- monoclinic SnMgO₂ [Cm]: rev-vdW-DF2 mean distance from the Mg site to its 2 nearest neighbours 1.989 Å